Compound, Space group, Case, Method, Remark, Result
a shorted capacitor of tetragonal (P4mm) BaTiO3 (001) between VN(001) electrodes, -, "16 cation planes thick, ending in TiO2 below and BaO above, rock-salt VN strained to fit the film, abrupt single-domain model, polarized away from the top interface, planes counted from the interface that the polarization points away from", r2SCAN+rVV10, not checked against measurements, density of states at the Fermi level in cation plane 13 0.0045 per eV per cation; density of states at the Fermi level in cation plane 14 0.39 per eV per cation; density of states at the Fermi level in cation plane 15 0.0068 per eV per cation; density of states at the Fermi level in cation plane 16 0.26 per eV per cation
amorphous InGaZnO4 (cooled at 270 K/ps), -, "O atom (bonded to 1 In, 1 Ga and 2 Zn; 3.97 Å from the defect) at an O vacancy holding one H (charge -1; as H on metal; the missing O was bonded to 1 In, 1 Ga and 2 Zn; nearest metals Ga at 1.7 Å, Zn at 1.9 Å, In at 2.1 Å, Zn at 2.2 Å and Zn at 3.4 Å)", HSE06 on r2SCAN geometries, "such values missed their lab check; a learned potential made the glass; metals trap two of the electrons, and in HSE06 such forms are almost never as stable as charge +1", quadrupole coupling C_Q of ¹⁷O -2.75 MHz
the aqueous reaction H2O2 + SiF2(OH)2 → H2O + SiF2(OH)(OOH), -, "undissociated molecules at 1 mol/L in pure water, no explicit solvent", DLPNO-CCSD(T)/CBS//B3LYP-D4 plus ωB97M-V/SMD solvation, checked against only a few measurements, Gibbs energy of reaction at 25 °C 33.7 kJ/mol
Al(CH3CH(CH2)CH3)(acac) adsorbed on Al/Cu-terminated η2-CuAl(001) (axes b < c < a), -, acac: acetylacetonate, rev-vdW-DF2, -, net Bader charge on the adsorbate -1.10 e; work function change on adsorption (one adsorbate per 1.48 nm²) -0.30 eV; highest harmonic wavenumber of the adsorbate 3063 cm-1
wurtzite AlN, P63mc, "Co on Al's site, charge +1, spin 5/2, about C3v symmetry, nucleus: N with 1 Co at 1.90 Å and 3 Al at 1.92 Å, 1.9 Å from the atom with the most spin, mean of 4 alike", HSE06, -, principal ¹⁴N hyperfine value (smallest in size) 3.99 MHz; principal ¹⁴N hyperfine value (middle in size) 4.05 MHz; principal ¹⁴N hyperfine value (largest in size) 9.90 MHz; core-polarization part of the isotropic ¹⁴N hyperfine coupling -3.86 MHz
amorphous In-Ga-Zn-O (In:Ga:Zn = 1:4:1), -, "O atom (bonded to 1 In and 2 Ga at 1.90 to 2.08 Å), quenched structure 5, no defects", r2SCAN with semicore states, such values missed their lab check; a learned potential made the glass, quadrupole coupling C_Q of ¹⁷O 5.53 MHz
the aqueous equilibrium [Pb(H2O)6]²⁺ + Br⁻ ⇌ [PbBr(H2O)4]⁺ + 2 H2O, -, -, DLPNO-CCSD(T)/CBS//B3LYP-D4 plus ωB97M-V/SMD solvation with no outer waters, the same calculation in ωB97M-V/SMD missed its lab check; the method's mean absolute error on like measurements is 9.5 log units, log10 of the binding constant at 25 °C 9.7
amorphous In-Zn mixed oxide with a molar In-to-Zn ratio of 2:1, -, "O atom (bonded to 2 In and 2 Zn; 3.27 Å from the defect) at an O vacancy (charge 0; the missing O was bonded to 3 In; nearest metals In at 1.6 Å, In at 2.0 Å, In at 2.4 Å, Zn at 3.1 Å and In at 3.5 Å)", HSE06 on r2SCAN geometries, such values missed their lab check; a learned potential made the glass, quadrupole coupling C_Q of ¹⁷O -1.61 MHz
extra Tl atom in fluorosilicate glass (SiOF) with 7% F, -, "charge +1, Fermi level at the gap centre, ⟨lowest-energy site⟩ averaged over the simulation cells", r2SCAN, not checked against measurements; the glass is a bond-switching model, solution energy (against bulk Tl) -0.22 eV; solution energy (against a free Tl atom) -2.31 eV
"initially bare Cu(111), after adsorbing 18.2 Br per nm²", -, "reaction 1/2 Br2(g) → Br(surface), 0.66 nm² cell", r2SCAN+rVV10, "this method missed its lab check; a lower structure may exist; a rebuilt layer, which a real surface needn't reach", mean reaction energy (from zero up to this coverage) -1.20 eV; mean reaction energy (from 13.7 per nm² up to this coverage) -0.68 eV
bare InP(110), -, "C atom (bonded to O and 2 C) of intact adsorbed hexafluoroacetylacetone (enol), coverage 0.68 per nm²", r2SCAN ΔSCF on r2SCAN+rVV10 geometries, not checked against measurements, "core-level C 1s binding-energy shift (relative to C bonded to O and 2 C in gaseous Hhfac, 1.23, 1.43 and 1.54 Å from its heavy neighbours) -3.38 eV; initial-state part of the C 1s shift (relative to C bonded to O and 2 C in gaseous Hhfac, 1.23, 1.43 and 1.54 Å from its heavy neighbours) -1.40 eV; final-state (screening) part of the C 1s shift (relative to C bonded to O and 2 C in gaseous Hhfac, 1.23, 1.43 and 1.54 Å from its heavy neighbours) -1.98 eV"
fluorinated (1̄11) surface of monoclinic HfO₂ with 18.3 F atoms per nm², -, "C atom (bonded to 3 H and Al; one of 2 alike) of intact adsorbed AlMe2(OiPr), surface coverage 0.76 nm⁻²", PBEsol ΔSCF on r2SCAN+rVV10 geometries, "not checked against measurements; the surface is metastable, as it has a lower form; a bond of the surface opens", core-level C 1s binding-energy shift (relative to C bonded to 3 H and Al in gaseous AlMe2(OiPr)) -0.18 eV
reaction Cu(hfac)(vtms)(g) + 11/6 [AlH(CH3)2]3(g) → CuAl2(s) + AlH2(hfac)(g) + 5/2 Al(CH3)3(g) + vtms(g) + 7/2 CH4(g), -, "hfac: hexafluoroacetylacetonate, vtms: vinyltrimethylsilane, SiC5H12", rev-vdW-DF2, "this method missed its lab check, putting depositions too far uphill", electronic reaction energy -1.54 eV; reaction free energy with each gas at 1 bar (200 °C) -4.85 eV; reaction free energy with each gas at 1 bar (300 °C) -5.53 eV; reaction free energy with each gas at 1 bar (400 °C) -6.20 eV
Ti₂AlN, P6₃/mmc, interstitial gallium diffusion, r2SCAN, -, Bader charge of Ga (in the lowest state) -2.54 e; magnetic moment of Ga (in the lowest state) 0 μB; relaxation volume (in the lowest state) 10.9 Å³; shortest Ga-Al distance (in the lowest state) 2.28 Å; shortest Ga-Ti distance (in the lowest state) 2.76 Å
a free-standing (010) film of 6 cation layers cut from polar orthorhombic (Pca21) Hf0.5Zr0.5O2, -, "polar axis c, Hf and Zr in alternate planes, with 3 H2O taken up on each face per 27 Å² cell", one-shot HSE06 on r2SCAN+rVV10 orbitals and geometries, not checked against measurements; some molecules are loosely bound and turn easily; sensitive to the arrangement of H; the k-mesh can miss a band edge, "electron affinity (from the bulk band edge, face with the higher vacuum level) 1.36 eV; electron affinity (from the bulk band edge, face with the lower vacuum level) 1.31 eV"
alpha-cristobalite SiO₂ (101) surface carrying 4.9 × 10¹⁴ single silanols/cm², -, "band of the Si-O stretch of OH bonded to Hf and Si (one mode per cell) at the reacting site after the step O-H* + Hf(OMe)4 → O-Hf(OMe)3* + MeOH, cell area 1.6 nm²", PBEsol, such values missed their lab check in r2SCAN+rVV10; the product may have lower forms, harmonic wavenumber 836 cm-1
bare Pt(111) surface, -, "ordered monolayer of the carboxylic acid C12H24O3 (R-COOH → RCOO* + ½ H2, R = 11-hydroxyundecyl), areal density 4.28 nm⁻², 2-molecule supercell", BEEF-vdW on rev-vdW-DF2 geometries, this kind of calculation missed its lab check; such changes were mostly too negative, change in work function on coating -2.27 eV
amorphous Ga-Zn mixed oxide with a molar Ga-to-Zn ratio of 1:5, -, "O atom (bonded to 1 Ga and 2 Zn; 3.18 Å from the defect) at an O vacancy holding one H (charge -1; as H on metal; the missing O was bonded to 5 Zn; nearest metals Zn at 2.0 Å, Zn at 2.0 Å, Zn at 2.2 Å, Zn at 2.4 Å and Zn at 2.5 Å)", LAK on r2SCAN geometries, "such values missed their lab check; a learned potential made the glass; it may ionize in a larger cell; metals trap two of the electrons, and in HSE06 such forms are almost never as stable as charge +1", quadrupole coupling C_Q of ¹⁷O 4.05 MHz
YAl3N4, Cm, "interstitial Li, an ordered alloy", r2SCAN with HSE06 band edges + a hydrogenic model with r2SCAN's band mass, a lower state may be missing; the host's gap may be too narrow, transition level above valence band (+1/0) 3.67 eV; transition level below conduction band (+1/0) 0.04 eV
ZrBr₃ on the Al-terminated (110) surface of D0₂₃ ZrAl₃, -, -, rev-vdW-DF2, -, shortest bond from adsorbate Zr to surface Zr 2.98 Å; shortest bond from adsorbate Zr to surface Al 3.03 Å; shortest bond from adsorbate Br to surface Al 2.59 Å; longest Zr-Br bond length within the adsorbate 2.68 Å
amorphous In-Ga oxide (In:Ga = 2:1), -, "O atom (neighbours Ga at 1.84 Å (which has 4 O), Ga at 1.89 Å (4 O), In at 2.18 Å (5 O); 3.05 Å from the defect) at an O vacancy holding one H (charge -1; as H on metal; the missing O was bonded to 1 In and 2 Ga; nearest metals In at 1.5 Å, Ga at 2.1 Å, Ga at 2.1 Å, In at 3.2 Å and Ga at 3.4 Å)", HSE06 ΔSCF on r2SCAN geometries, "not checked against measurements; a learned potential made the glass; the structure isn't a minimum in HSE06; it may ionize in a larger cell; metals trap two of the electrons, and in HSE06 such forms are almost never as stable as charge +1; without the cell's charged background, about 0.2 eV higher per unit of positive charge", core-level O 1s binding-energy shift (relative to its element's mean in the defect-free film) 0.53 eV
hexagonal boron nitride, -, "boron–aluminum complex (BN–AlB), -2 charge state, lattice parameters fixed at experimental values", r2SCAN, -, Bader charge of B (one atom 1.0 Å from the defect's centre) -0.23 e; Bader charge of B (mean over 2 atoms 1.8 Å from the defect's centre) 0.87 e; Bader charge of B (one atom 2.2 Å from the defect's centre) 1.71 e; Bader charge of N (mean over 2 atoms 2.4 Å from the defect's centre) -2.26 e; Bader charge of N (mean over 2 atoms 2.6 Å from the defect's centre) -2.23 e; Bader charge of N (one atom 2.8 Å from the defect's centre) -2.27 e
an O vacancy near the interface of monoclinic ZrO2(001) on amorphous SiO2, -, "0.5 Å into the monoclinic ZrO2 from interface 2, at a site bonded to 1 Si + 2 Zr", r2SCAN, one site in one model; a metastable level in HSE06; the same calculation in HSE06 missed its lab check, transition level above valence band of monoclinic ZrO2 (+1/0) 2.76 eV
reaction Ru(C2H5)Cp(CO)2* + O* → Ru(C2H4)Cp(CO)2* + OH* on Ru(10-11), -, -, harmonic transition-state theory on RPBE//rev-vdW-DF2, "the barrier may be far too high, as the path may not begin at the reactant's lowest pose; only an estimate, as no saddle converged; further bonds break past the saddle", "log10 of the forward rate constant in s⁻¹ (200 °C, per site at unit coverages) -1.2; log10 of the forward rate constant in s⁻¹ (300 °C, per site at unit coverages) 1.2; log10 of the forward rate constant in s⁻¹ (400 °C, per site at unit coverages) 3.0"